Calculated properties

| formula | space group | functional | result |
|---|---|---|---|
| VPdPt6 | P4/mmm | DFT (r2SCAN) | nearest-neighbour spacing d(Pt–Pt) 2.72 Å; first-neighbor distance r(V–Pt) 2.72 Å; first-neighbor distance r(Pd–Pt) 2.76 Å |
| monoclinic La2Mg3Ni2In | No. 8 | DFT (r2SCAN) | first-neighbor distance r(La–Ni) 2.58 Å; first-neighbor distance r(Mg–Ni) 2.72 Å; first-neighbor distance r(Ni–In) 2.73 Å |